First-principles data

With r²SCAN, we obtain for Si substituting for Ge in diamond-cubic Ge (Fd-3m) (1 in 54) (remark: doubtful: it includes the strain energy of another functional's geometry) a ΔE_sub of 0.06 eV. Calculations on a K-for-Na substitution in rhombohedral Li1 Na1 Nb1 O6 Ta1 (R3) (sublattice concentration 1/4) with GGA-PBE (remark: doubtful) yield a ΔE_sub of 0.55 eV. With LDA, we obtain for a Sb-for-Te substitution (site 2 of 2) in trigonal S1 Se1 Sn2 Te2 (P3m1) (sublattice concentration 1/8) (remark: doubtful: it includes the strain energy of another functional's geometry) a ΔE_sub of 0.36 eV. With LDA, we obtain for a Sn-for-Ga substitution (site 1 of 5) in monoclinic Al1 As1 Ga5 P5 (Pm) (sublattice concentration 1/10) a ΔE_sub of 1.66 eV. Calculations on P substituting for Ge in GeSi5 (P-1) (1 in 4) with GGA-PBEsol (remark: doubtful) yield a ΔE_sub of 0.10 eV. With PET-OMAD-S (machine-learned potential), we obtain for Cl substituting for Te in NiTeSe (P3m1) (1 in 9) a ΔE_sub of -0.22 eV. With GGA-PBEsol, we obtain for a Hf-for-W substitution in orthorhombic C1 N3 Ta2 W2 (Cmm2) (sublattice concentration 1/8) (remark: doubtful: it includes the strain energy of another functional's geometry) a ΔE_sub of -2.97 eV. Calculations on a Si-for-In substitution in trigonal In1 N6 Sc5 (P-3m1) (sublattice concentration 1/4) with rev-vdW-DF2 (remark: doubtful: it includes the strain energy of another functional's geometry) yield a ΔE_sub of -1.13 eV. With GGA-PBE, we obtain for Fe substituting for Ga (site 1 of 2) in InGa2N3 (P63mc) (1 in 12) (remark: doubtful) a ΔE_sub of 1.76 eV. With PET-OMat-S (machine-learned potential), we obtain for a Ni-for-Pt substitution in tetragonal Hg2 Pt1 (P4/mmm) (sublattice concentration 1/8) a ΔE_sub of 0.49 eV. With PET-OMat-S (machine-learned potential), we obtain for a Si-for-P substitution in rhombohedral Br1 P1 Zn2 (R3m) (1 in every 7, with +1% equibiaxial strain parallel to (0001) in the ordered crystal's frame) a ΔE_sub of 1.85 eV. Calculations on Zr substituting for Ta in Ta2O5 (Pbam) (1 in 8) with r²SCAN yield a ΔE_sub of 1.08 eV. With r²SCAN, we obtain for a Ge-for-Ga substitution in trigonal Ga2 In1 O6 Sc1 (P-3m1) (sublattice concentration 1/6) (remark: doubtful: it includes the strain energy of another functional's geometry) a ΔE_sub of 2.31 eV. Calculations on a W-for-Mo substitution (6-fold site) in trigonal C1 Hf1 Mo1 N1 (P3) (sublattice concentration 1/9) with PET-MAD-S 1.6 (machine-learned potential) yield a ΔE_sub of 0.08 eV. With PBEsol+D3(BJ), we obtain for a Se-for-Sb substitution (next to 2 Al and 2 Ga) in monoclinic Al1 Ga3 P2 Sb2 (Cm) (sublattice concentration 1/8) (remark: doubtful: it includes the strain energy of another functional's geometry) a ΔE_sub of -0.74 eV. With BLYP, we obtain for Ti substituting for Nb in Ta2NbC2Si (I4mm) (1 in 5) (remark: doubtful: it includes the strain energy of another functional's geometry) a ΔE_sub of -0.83 eV.